Computed values

crystal, symmetry, functional, remark, result
GaAlN2, R-3m, DFT-LDA, -, volume 9 Å³/atom
defect chalcopyrite cadmium gallium telluride, -, DFT (PBEsol), doubtful, mean electron effective mass 0.11 m_e